Calculated properties

## amorphous ZrF4 model, top Zr atom (originally bonded to 6 F) carrying 1 NH3, surface unit cell of 1.39 nm²
r²SCAN+rVV10 results
remark: one site of one small amorphous model
Bader charge of the Zr atom: 2.86 e
total Bader charge of the ligands: 0.15 e
outward displacement of the Zr atom: -0.10 Å
length of the Zr atom's shortest bond to the surface: 2.06 Å
number of the Zr atom's remaining bonds to the surface: 5

## fluorinated m-ZrO2(-111), F areal density 18.0 × 10¹⁴ cm⁻², top Zr atom (originally bonded to 6 F; already out on the surface, 6.4 Å from its lattice site) carrying 1 CF3COO (the surface has 1 F fewer), reconstructed surface, 1.33 nm² cell
r²SCAN+rVV10 results
remark: a state may be metastable; the surface has many rebuilt forms, and lower ones may exist; the surface is metastable, as it has a lower form
Bader charge of the Zr atom: 2.84 e
total Bader charge of the ligands: -0.71 e
outward displacement of the Zr atom: -0.36 Å
length of the Zr atom's shortest bond to the surface: 2.10 Å
number of the Zr atom's remaining bonds to the surface: 3